When tetragonal AgCuRu (space group I4mm) ((110)-plane biaxial strain: +1.5%, cell clamped out of plane) is calculated with r2SCAN meta-GGA, the density of states within about 0.2 eV of the Fermi energy is 0.878 states/eV per atom and the average Fermi velocity is 3.987 10⁵ m/s.
When Sn4S3Se (space group Cmmm) (+2.25% biaxial strain in the (001) plane, other dimensions held) is calculated with GGA-PBEsol, the total energy per atom referenced to zero strain is 10.00 meV/atom and the average in-plane normal stress (+ tensile, − compressive) is 2.845 GPa.
We ran CHGNet 0.3.0 (machine-learned potential) on Sc3In2N5 (space group R-3m) and found that its V/N is 12 Å³/atom.
We ran SevenNet-0 (machine-learned potential) on orthorhombic Hf<sub>2</sub>LaKO<sub>6</sub> (space group Pmm2) (remark: without LO-TO splitting) and found that its ω<sub>max</sub>(Γ) is 748 cm^-1.
We ran HSE06@PBE on TaNbO5 (space group Pm) (+3% biaxial strain in the (001) plane, other dimensions held) and found that its computed direct band gap is 3.836 eV.
When hexagonal NbV<sub>2</sub>N<sub>3</sub> (space group P-6) is calculated with LAK, the computed electronic band gap is 0.0 eV.
When a two-dimensional structure of HfS<sub>2</sub> (hafnium disulfide) (in-plane strain: +3%, biaxial) is calculated with MS2, the lowest ω<sub>opt</sub>(Γ) (< 0 if imaginary) is 132.5 cm^-1.
When a two-dimensional structure of GeO (germanium monoxide) is calculated with HSE06 hybrid DFT, the computed direct band gap is 3.208 eV.
We ran vdW-DF on rhombohedral Ni<sub>3</sub>ZnO<sub>4</sub> (space group R-3m) ((0001) biaxial strain, ε = +1%) and found that its maximum local spin moment is 1.339 μ_B.
We ran DFT-LDA on cubic CaF<sub>2</sub> (calcium fluoride) (space group Fm-3m) ((111) biaxial strain, ε = +0.5%) and found that its static dielectric constant ε<sub>0</sub> is 7. When unstrained CaF2 (fluorite, Fm-3m) is measured, the static permittivity is 6.79 (radio frequency).
We ran GGA-PBE on tetragonal TiNbC<sub>2</sub> (space group P4/mmm) (with the lattice vectors of HfTiC<sub>2</sub>) and found that its in-plane ρ<sub>0</sub> × λ (⊥ c) is 10.27 10⁻¹⁶ Ω m² and its ρλ product along [001] is 9.836 10⁻¹⁶ Ω m².
When Pb2HfSnO6 (space group C2/m) is calculated with LAK, the hole effective mass (harmonic mean over directions) is 1.088 mₑ.
We ran SevenNet-l3i5 (machine-learned potential) on Cu2GaAlO4 (space group C2/m) and found that its V/N is 11 Å³/atom.
We ran GGA-PBEsol on Ge2ZrTiO6 (space group Pmm2) and found that its computed electronic band gap is 1.5 eV.
When K2TeBrF6 (space group Fm-3m) is calculated with WC (remark: doubtful: it includes the strain energy of another functional's geometry), the ΔH<sub>f</sub> is -2.0 eV per atom.
We ran GGA-PBEsol on Ga3P2As (space group P3m1) and found that its ΔH<sub>f</sub> is -0.4 eV per atom.